Simulation summary

Crystal & Case & Functional & Remark & Harmonic Gibbs free energy of adsorption at 10 Pa and 200 °C [eV] & Harmonic Gibbs free energy of adsorption at 10 Pa and 300 °C [eV] & Harmonic Gibbs free energy of adsorption at 10 Pa and 400 °C [eV] \\
\hline
CH$_3$/TiN(100) with mixed N/Ti termination & - & optB88-vdW//rev-vdW-DF2 & the same calculation in rev-vdW-DF2 missed its lab check on binding energies & -0.74 & -0.52 & -0.30 \\
WOCl adsorbed on Si-terminated tetragonal WSi2(112) & - & RPBE//rev-vdW-DF2 & the same calculation in rev-vdW-DF2 missed its lab check on binding energies & -3.49 & -3.19 & -2.89 \\
HfBr$_3$/HfN(100) with mixed Hf/N termination & - & rev-vdW-DF2 & this method missed its lab check on binding energies & -2.77 & -2.48 & -2.19 \\
HI on Ni-terminated delta-Ni$_2$Si(100) (axes b < a < c) & - & optB88-vdW//rev-vdW-DF2 & the same calculation in rev-vdW-DF2 missed its lab check on binding energies & 0.29 & 0.50 & 0.71 \\
C6H6 adsorbed on Si-terminated TiSi(210) (axes b < c < a) & - & optB88-vdW//rev-vdW-DF2 & the same calculation in rev-vdW-DF2 missed its lab check on binding energies & 0.40 & 0.62 & 0.84 \\
CH$_2$CHCHO_ads on copper (111) & - & r2SCAN+rVV10//rev-vdW-DF2 & the same calculation in rev-vdW-DF2 missed its lab check on binding energies & 0.03 & 0.30 & 0.57 \\
CH$_3$CHCHC(CH$_3$)O/IrAl(110) with mixed Al/Ir termination & - & optB88-vdW//rev-vdW-DF2 & the same calculation in rev-vdW-DF2 missed its lab check on binding energies & -0.35 & -0.03 & 0.28 \\
PH$_3$ adsorbed on Ru/Si-terminated CsCl-type RuSi(110) & - & rev-vdW-DF2 & this method missed its lab check on binding energies; some starts fell apart, so it may be short-lived & -0.28 & -0.06 & 0.17 \\
SiCl$_2$ on Si-terminated Mo$_3$Si(110) & - & optB88-vdW//rev-vdW-DF2 & the same calculation in rev-vdW-DF2 missed its lab check on binding energies & -1.00 & -0.74 & -0.48 \\
atomic I adsorbed on Mo/Si-terminated tetragonal MoSi2(110) & - & optB88-vdW//rev-vdW-DF2 & the same calculation in rev-vdW-DF2 missed its lab check on binding energies & -1.91 & -1.71 & -1.51 \\
SiHCl$_3$ on Si-terminated RhSi(011) (MnP prototype, axes b < a < c) & - & optB88-vdW//rev-vdW-DF2 & the same calculation in rev-vdW-DF2 missed its lab check on binding energies & 0.60 & 0.83 & 1.06 \\
Ru(dmbd)(CO)3 adsorbed on Ru(10-11) & dmbd: 2,3-dimethylbutadiene & rev-vdW-DF2 & this method missed its lab check on binding energies; some starts fell apart, so it may be short-lived & -2.92 & -2.59 & -2.25 \\
ScBr3 adsorbed on Al/Sc-terminated Al3Sc(111) & - & optB88-vdW//rev-vdW-DF2 & the same calculation in rev-vdW-DF2 missed its lab check on binding energies & -1.90 & -1.62 & -1.35 \\
HCl on Si-terminated CoSi$_2$(111) & - & optB88-vdW//rev-vdW-DF2 & the same calculation in rev-vdW-DF2 missed its lab check on binding energies & 0.70 & 0.90 & 1.09 \\
AlHBr2 adsorbed on Mo(110) & - & r2SCAN+rVV10//rev-vdW-DF2 & the same calculation in rev-vdW-DF2 missed its lab check on binding energies; some starts fell apart, so it may be short-lived & -1.93 & -1.67 & -1.41 \\
HN(CH3)2 adsorbed on Ir(111) & - & r2SCAN+rVV10//rev-vdW-DF2 & the same calculation in rev-vdW-DF2 missed its lab check on binding energies & -0.46 & -0.20 & 0.06 \\
adsorbed Br atom on the Si-terminated HfSi(210) surface (b < c < a) & - & r2SCAN+rVV10//rev-vdW-DF2 & the same calculation in rev-vdW-DF2 missed its lab check on binding energies & -2.62 & -2.42 & -2.22 \\
CH$_3$N(CH$_3$)CH$_2$C(CH$_3$)O on Si-terminated NiSi$_2$(111) & - & rev-vdW-DF2 & this method missed its lab check on binding energies & -0.24 & 0.10 & 0.43 \\
HBr on Si-terminated NbSi$_2$(10$\bar{1}$2) & - & rev-vdW-DF2 & this method missed its lab check on binding energies & 0.75 & 0.95 & 1.15 \\
atomic I on the mixed Co/Si-terminated CoSi(100) surface & - & r2SCAN+rVV10//rev-vdW-DF2 & the same calculation in rev-vdW-DF2 missed its lab check on binding energies; the slab's lower magnetic state isn't used & -1.80 & -1.60 & -1.40 \\
AlF on Al-terminated Al$_3$Ta(110) & - & optB88-vdW//rev-vdW-DF2 & the same calculation in rev-vdW-DF2 missed its lab check on binding energies & -0.08 & 0.14 & 0.36 \\
cyclic fragment cyclo[C(CH$_3$)(SiH$_3$)CHCHCHCH] on the Si-terminated PtSi(011) slab (cell axes b < a < c) & - & optB88-vdW//rev-vdW-DF2 & the same calculation in rev-vdW-DF2 missed its lab check on binding energies & -0.36 & -0.06 & 0.23 \\
TiI4 adsorbate on (021)-oriented C49 TiSi2 terminated by its Si plane (lattice constants a < c < b) & - & rev-vdW-DF2 & this method missed its lab check on binding energies; the surface itself rearranges & -0.57 & -0.29 & 0.00 \\
CH$_3$OH on Al-terminated Al$_3$Ti(110) & - & optB88-vdW//rev-vdW-DF2 & the same calculation in rev-vdW-DF2 missed its lab check on binding energies & 0.46 & 0.69 & 0.92 \\